DFT results

CaLaMg<sub>14</sub> [P-6m2] was studied in DFT (r2SCAN), where its CIELAB lightness equals 93, its CIELAB a* equals 0.00, its color parameter b* equals 1 and its chroma C* equals 1.

Within DFT (r2SCAN), Ca<sub>2</sub>CoRh<sub>2</sub>Ir<sub>2</sub>B<sub>4</sub> [Fmmm] is found to have a CIELAB lightness of 75, a CIELAB a* of 1, a color parameter b* of 3 and a chroma C* of 3.

Within DFT (r2SCAN), Cu3Si [I4/mmm] is found to have a CIELAB lightness of 86, a CIELAB a* of -2, a color parameter b* of 16 and a chroma C* of 16.

Sr<sub>2</sub>LaIr [Amm2] was studied in r2SCAN+rVV10, where its CIELAB lightness equals 78, its CIELAB a* equals 1, its color parameter b* equals 4 and its chroma C* equals 4.

PdAu<sub>4</sub>Zn<sub>5</sub> [P4/mmm] was studied in DFT (r2SCAN), where its CIELAB lightness equals 86, its CIELAB a* equals 8, its color parameter b* equals 7 and its chroma C* equals 10.

Within r2SCAN+rVV10, Sr<sub>3</sub>Zn<sub>2</sub>Bi<sub>4</sub> [C2/m] is found to have a CIELAB lightness of 73, a CIELAB a* of -1, a color parameter b* of -1 and a chroma C* of 2.

Within DFT (r2SCAN), LaMg<sub>11</sub> [I4<sub>1</sub>/amd] is found to have a CIELAB lightness of 89, a CIELAB a* of 3, a color parameter b* of -2 and a chroma C* of 3.

Y3Al4Si2 [P-62m] was studied in DFT (r2SCAN), where its CIELAB lightness equals 80, its CIELAB a* equals 1, its color parameter b* equals -1 and its chroma C* equals 2.

LaCuGe [P63/mmc] was studied in DFT (r2SCAN), where its CIELAB lightness equals 71, its CIELAB a* equals 4, its color parameter b* equals 2 and its chroma C* equals 5.

Within DFT (r2SCAN), MnCoZn [P3m1] is found to have a CIELAB lightness of 77, a CIELAB a* of 2, a color parameter b* of 1 and a chroma C* of 2.

WRu<sub>6</sub>Al<sub>5</sub> [Cmmm] was studied in DFT (r2SCAN), where its CIELAB lightness equals 72, its CIELAB a* equals 0.00, its color parameter b* equals -8 and its chroma C* equals 8.

Within DFT (r2SCAN), Sr<sub>2</sub>Au<sub>3</sub>In<sub>4</sub>Sn [P-4m2] is found to have a CIELAB lightness of 80, a CIELAB a* of 4, a color parameter b* of 3 and a chroma C* of 5.

Y<sub>2</sub>Cu<sub>3</sub>AuAl<sub>4</sub> [P-4m2] was studied in DFT (r2SCAN), where its CIELAB lightness equals 75, its CIELAB a* equals 15, its color parameter b* equals 6 and its chroma C* equals 16.

Within DFT (r2SCAN), BaCu<sub>3</sub>As<sub>2</sub> [C2/m] is found to have a CIELAB lightness of 68, a CIELAB a* of -2, a color parameter b* of -2 and a chroma C* of 2.

Within DFT (r2SCAN), ScZr<sub>6</sub>Zn<sub>2</sub> [C2/m] is found to have a CIELAB lightness of 80, a CIELAB a* of 1, a color parameter b* of 0.00 and a chroma C* of 1.

Within DFT (r2SCAN), CaLaGe<sub>2</sub> [Amm2] is found to have a CIELAB lightness of 71, a CIELAB a* of 1, a color parameter b* of 0.00 and a chroma C* of 1.